First-principles data

According to DD-r2SCANH with spin-orbit coupling, tetragonal AgAl3Sb2Te2 (No. 115) has an excess of the least direct gap over the band gap by DD-r2SCANH of 0.00 eV.